Computed values

We ran OFR2 on Ca₂Pd₂Au₃ (001) (C2/m) (19.2 Å film) (remark: doubtful: it includes the strain energy of another functional's geometry) and found that its surface energy is 1.17 J/m2.
When a neutral Ni vacancy in HfPdNiAl (P6₃mc) (32-atom cell, from the pure elements) is calculated with r2SCAN+rVV10, the defect formation energy is 2.17 eV.
When Co₄BC (Fdd2) is calculated with r2SCAN+rVV10, the density of states within about 0.4 eV of the Fermi level is 0.980 states/eV per atom.
When a nanosheet of cadmium iodide (CdI₂) (R3̄m) (2 layers) is calculated with r2SCAN+D3(BJ)-ATM, the electron affinity is 3.81 eV.
We ran PBEsol on a (100) slab of Pt₂Ag₅ (about 9 Å thick ({310} on the underlying cubic axes)) and found that its lattice constant a is 4.019 Å, its lattice constant b is 6.247 Å, its mean distance to the nearest neighbour is 2.725 Å and its height between the outermost atoms is 7.852 Å.
When a (10-10) film of Sr2Cu3Al6 (about 13 Å thick (on the ordered crystal's own axes)) is calculated with r2SCAN, the work function is 2.99 eV.
When rock salt ytterbium arsenide is calculated with PBEsol, the density of states within about 0.4 eV of the Fermi level is 5.112 states/eV per atom.
We ran PBEsol on Y₃Si (010) (Pnma) (9.0 Å film) and found that its surface energy is 1.20 J/m2.
We ran HSE12s on WPt₅ (010) (Cmmm) (5.9 Å film) and found that its density of states within about 0.2 eV of the Fermi level is 0.915 states/eV per atom.
We ran r2SCANh on a Te atom occupying a Ta lattice site in orthorhombic lanthanum tantalate (12.5% Te) and found that its theoretical widest gap near the Fermi level is 2.112 eV, its theoretical gap between filled and empty levels is 1.355 eV, its net spin moment of the cell is 1 μB and its largest spin moment on one atom is 0.153 μB.
We ran PBEsol on the (001) surface of Bi2SSe2 (Pnma) (17.3 Å film) and found that its ionization energy is 5.28 eV.
When Fe₃Pt₄Ni₂ (100) (C2/m) (15.7 Å film) is calculated with PBEsol, the density of states within about 0.2 eV of the Fermi level is 1.010 states/eV per atom and the spin polarisation near the Fermi level is -44.76 %.
We ran vdW-DF-C09 on Sr₂SeBr₂ (R3̄m) (remark: without LO-TO splitting) and found that its top optical phonon is 179 cm-1.
When a neutral N vacancy in ε-dititanium nitride (24-atom cell) is calculated with r2SCAN, the density of states within about 0.4 eV of the Fermi level is 0.559 states/eV per atom.
When Ta₂Ni₃Zn (101̄0) (P6₃/mmc) (12.6 Å film) is calculated with r2SCAN, the work function is 4.42 eV.
We ran r2SCAN+D3(BJ)-ATM on Zr₂RuZn (P4/mmm) and found that its energy of formation is -0.49 eV/atom.
When DyAgTe₂ (100) (P4̄2₁m) (3.5 Å film) is calculated with PBEsol+SOC, the net moment is 1.17 μB/atom.
We ran HSE06 on MgAgZn₂ (100) (I4̄m2) (4.1 Å film) (remark: doubtful) and found that its density of states within about 0.2 eV of the Fermi level is 0.272 states/eV per atom.
When CdInSbS (R3m) is calculated with MACE-MPA-0+D3(BJ) (machine-learned potential) (remark: without LO-TO splitting), the top optical phonon is 269 cm-1.
When a Sn atom occupying a Sb lattice site in SrBeSbH (P3m1) (1 in 9) is calculated with r2SCAN, the substitution energy is 1.75 eV.
We ran mTASK on RhSn₄ (Ccce) and found that its density of states within about 0.2 eV of the Fermi level is 0.301 states/eV per atom.
We ran r2SCAN on Mn₆CoGe (C2/m) (remark: doubtful) and found that its net moment is 1.68 μB/atom.
When a neutral N vacancy in cobalt carbodiimide (CoCN₂) (P6₃/mmc) (32-atom cell) is calculated with r2SCAN, the mean outward shift of the defect site's first shell of neighbours is -0.592 Å and the largest shift of a host atom is 0.599 Å.
When a neutral Cd vacancy (site 3 of 3) in ordered Cd₀.₇₅Hg₀.₂₅Te (P3m1) (32-atom cell, from the pure elements) is calculated with r2SCAN, the defect formation energy is 2.83 eV.